First-principles data

titanium disulphide (TiS2) (R-3m), point defect H_{i} / a hydrogen-like model (on r2SCAN+rVV10's band mass) (remark: a hydrogen-like estimate) / energy separation between the deepest defect level and the nearest band edge 0.00 eV / donor ionization energy 0.00 eV